{"compound": "orthorhombic Ti₄Nb₂GaAlH₂(011)", "space_group": "Amm2", "method": "PBEsol", "surface energy [J/m²]": 2.13}
{"compound": "tetragonal MnAg₂", "space_group": "P4/nmm", "method": "r2SCAN", "shear modulus μ [GPa]": 39, "elastic modulus [GPa]": 103}
{"compound": "orthorhombic RbZnIn₂P₃", "space_group": "Ama2", "system": "temperature: 300", "method": "HSE06", "phonon thermal conductivity in the direction of highest conductivity at 300 K from HSE06 Boltzmann transport calculations [W/m·K]": 1.54, "orientation-averaged phonon thermal conductivity at 300 K excluding phonon-isotope scattering (BTE with the HSE06 hybrid functional) [W/m·K]": 1.27, "HSE06 four-phonon scattering fraction for heat-carrying modes at 300 K [%]": 21, "MFP below which phonons contribute 50% of κ_lat at 300 K (HSE06, BTE) [nm]": 5.3, "lattice thermal conductivity κ_a at 300 K (Boltzmann transport, HSE06 hybrid functional) [W/m·K]": 1.54, "lattice thermal conductivity κ_b at 300 K from HSE06 BTE calculations [W/m·K]": 1.09}
{"compound": "orthorhombic ZnInNS", "space_group": "Pmn2₁", "method": "HSE06", "calculated direct band gap [eV]": 1.48}
{"compound": "orthorhombic Y₂NiBeSi₂", "space_group": "Pmm2", "system": "spin-orbit: if heavy", "method": "r2SCAN", "logarithmic average phonon frequency ω_log [meV]": 21.0, "electron–phonon coupling constant times mean square phonon energy (r2SCAN, including any spin–orbit correction) [meV²]": 259}
{"compound": "tetragonal Cs₄VSe₄", "space_group": "P4₂/nmc", "method": "r2SCAN", "volume [A^3/atom]": 41.4}
{"compound": "tetragonal Nb₂Pb₂Te", "space_group": "P4/nmm", "method": "r²SCAN+rVV10", "shear modulus μ [GPa]": 24, "elastic modulus [GPa]": 62}
{"compound": "orthorhombic Ba₃Bi₂O(120)", "space_group": "Pbam", "method": "r²SCAN+rVV10", "surface energy [J/m²]": 0.61}
{"compound": "M'-DyTaO₄", "method": "HSE06", "remark": "4f levels left out", "calculated direct band gap [eV]": 6.12}
{"compound": "monoclinic Rb₂NaBiF₆", "space_group": "P2₁/c", "system": "compare: mixture", "method": "RPBE against the same mixture relaxed again", "RPBE energy relative to the mixture of competing phases [meV/atom]": -18}
{"compound": "monoclinic NaAu₄Ga₂(201̄)", "space_group": "P2₁/c", "method": "r²SCAN+rVV10", "surface energy [J/m²]": 0.96}
{"compound": "orthorhombic RbAg₂Au₃(131)", "space_group": "Cmmm", "method": "r2SCAN", "vacuum work function [eV]": 3.50}
{"compound": "cubic HoCoSb", "space_group": "F4̄3m", "system": "double counting: fixed, bands: r2scan, kelvin: 600", "method": "r²SCAN+DMFT at 600 K with a fixed double counting", "remark": "with mostly assumed scattering", "thermoelectric power factor S²σ of the paramagnetic phase at 600 K from DMFT [μW/(cm K²)]": 1.1}
{"compound": "orthorhombic RaPbSi", "space_group": "Pmn2₁", "method": "a fit to the RPA's screening (on r²SCAN's bands)", "inverse screening length μ [Å⁻¹]": 1.11}
{"compound": "Ni₂SiO₄ spinel", "system": "temperature: 300, grain: 20", "method": "HSE06", "remark": "without scattering by spins", "phonon thermal conductivity in the direction of highest conductivity at 300 K from HSE06 Boltzmann transport calculations [W/m·K]": 25.94, "orientation-averaged phonon thermal conductivity at 300 K excluding phonon-isotope scattering (BTE with the HSE06 hybrid functional) [W/m·K]": 26.57, "lattice thermal conductivity κ_a at 300 K (Boltzmann transport, HSE06 hybrid functional) [W/m·K]": 25.94, "lattice thermal conductivity κ_b at 300 K from HSE06 BTE calculations [W/m·K]": 25.94, "lattice thermal conductivity along the c axis at 300 K (BTE, HSE06) [W/m·K]": 25.94}
{"compound": "rhombohedral WB₆O₁₂", "space_group": "R3̄", "system": "temperature: 300", "method": "HSE06", "phonon thermal conductivity in the direction of highest conductivity at 300 K from HSE06 Boltzmann transport calculations [W/m·K]": 2.06, "orientation-averaged phonon thermal conductivity at 300 K excluding phonon-isotope scattering (BTE with the HSE06 hybrid functional) [W/m·K]": 1.85, "4ph share of the total scattering rate of heat-carrying phonons at 300 K (HSE06 phonon BTE) [%]": 33.3, "MFP below which phonons contribute 50% of κ_lat at 300 K (HSE06, BTE) [nm]": 8.7, "lattice thermal conductivity κ_a at 300 K (Boltzmann transport, HSE06 hybrid functional) [W/m·K]": 1.71, "lattice thermal conductivity κ_b at 300 K from HSE06 BTE calculations [W/m·K]": 1.71}